Within LDA, the (100) surface plane of tellurium (Te) in Cmmm (t_film = 11.3 Å) is found to have an E_vac − E_F of 4.87 eV. Measurements on Te (P3121) find a work function of 4.8 eV (photoelectric).
Within PBE, a nanosheet of Bi3Se4 is found to have an E_vac − E_F of 4.52 eV.
RhRu5(100) in C2/m (t_film = 19.6 Å) was studied in PBEsol, where its E_vac − E_F equals 5.27 eV.
Within PBE, the (110) surface of Mn in Fm-3m (8.7 Å film) (remark: doubtful) is found to have an E_vac − E_F of 4.34 eV. In experiments on Mn (I-43m), the work function is 4.14 eV (contact potential).
α-zirconium(0001) (t_film = 7.8 Å) was studied in PBEsol, where its E_vac − E_F equals 3.69 eV. Measurements on Zr (P63/mmc) find a work function of 4.05 eV (thermionic).
Br substituting for Se in a sheet of SnSe2 (12.5% Br) was studied in PBE (remark: doubtful), where its E_vac − E_F equals 5.16 eV.
Within PBE, the (110) surface of B2 HfCo in Pm-3m (6.7 Å film) is found to have an E_vac − E_F of 4.03 eV.
Within rev-vdW-DF2, a nanosheet of HfSe4Sn in P2/m (2 layers thick) is found to have an E_vac − E_F of 6.04 eV.
GeHfSi3Ti(100) in C2 (t_film = 4.3 Å) was studied in r2SCAN, where its E_vac − E_F equals 4.25 eV.
Within PBE, a slab model of the (100) surface of Al4PtZn (slab thickness of about 9 Å) is found to have an E_vac − E_F of 3.86 eV.
Within PBE, a slab model of the (100) surface of B2Ta3 (thickness ~9 Å, V replacing the outermost Ta atoms) is found to have an E_vac − E_F of 4.23 eV.
Within LDA, a nanosheet of MoReS4 in Cm (2 layers thick) is found to have an E_vac − E_F of 4.68 eV.
A (100) film of BaSi (about 8 Å thick, with Y for the outermost Ba) was studied in PBEsol, where its E_vac − E_F equals 3.85 eV.
Within r2SCAN, the (101) surface plane of cupric oxide (CuO) in P4_2/mmc (t_film = 10.2 Å) is found to have an E_vac − E_F of 5.41 eV. In the lab, CuO (C2/c) shows a work function of 5.34 eV (photoelectric threshold of semiconductor, surface possibly not fully clean).
A neutral V_As center (3-fold site) in a sheet of arsenic triselenide (As2Se3) (30 atoms/cell) was studied in PBE (remark: doubtful), where its E_vac − E_F equals 5.19 eV.
Within PBE, the (110) surface of B2 RuAl in Pm-3m (10.6 Å film) is found to have an E_vac − E_F of 4.73 eV.
C2TaZr(110) in P4/mmm (t_film = 6.8 Å) was studied in r2SCAN, where its E_vac − E_F equals 3.20 eV.
WC-type zirconium monosulfide(11-20) in P-6m2 (t_film = 5.2 Å) was studied in PBEsol, where its E_vac − E_F equals 3.68 eV.
Within PBE, a neutral V_Sb center in a sheet of BiSbSeTe2 (35 atoms/cell) is found to have an E_vac − E_F of 5.28 eV.
AlCoFe2(110) in P4/mmm (t_film = 3.8 Å) was studied in PBEsol, where its E_vac − E_F equals 4.63 eV.
ordered Hf0.4Zr0.6N(100) in C2/m (t_film = 13.9 Å) was studied in PBEsol, where its E_vac − E_F equals 3.97 eV.
Within r2SCAN+rVV10, ordered NiGe0.5Si0.5(010) in Pmc2_1 (t_film = 5.6 Å) is found to have an E_vac − E_F of 4.49 eV.
Within r2SCAN, a neutral V_Nb center in a sheet of niobium dioxide (NbO2) (+1% in-plane biaxial strain, 36-atom supercell) (remark: doubtful) is found to have an E_vac − E_F of 6.82 eV.
Within PBEsol, ordered W0.5Mo0.5Si2(010) in Cmmm (t_film = 7.8 Å) is found to have an E_vac − E_F of 4.46 eV.
A (10-10) film of TaN (about 8 Å thick) was studied in HSE06 (remark: doubtful: this k-mesh is coarse for a metal), where its E_vac − E_F equals 4.43 eV.
Within PBEsol, L11 CoPt(10-10) (t_film = 4.6 Å) is found to have an E_vac − E_F of 5.18 eV.
Within PBE, a slab model of the (111) surface of Fe3Ni (slab thickness of about 8 Å) is found to have an E_vac − E_F of 4.98 eV.
Within LDA, CoCu2(001) in I4/mmm (t_film = 16.5 Å) is found to have an E_vac − E_F of 4.99 eV.
A nanosheet of AsClFe2 in P4mm (4 layers thick) was studied in rev-vdW-DF2 (remark: doubtful), where its E_vac − E_F equals 4.95 eV.
Within r2SCAN, AlRhTh(10-10) in P-62m (t_film = 18.4 Å) is found to have an E_vac − E_F of 2.84 eV.
Within r2SCAN, L12 FePt3(111) (t_film = 4.5 Å) (remark: not the ground state) is found to have an E_vac − E_F of 5.36 eV.
A nanosheet of S2Se2VZr in Pm (1-layer-thick film) was studied in vdW-DF2, where its E_vac − E_F equals 5.75 eV.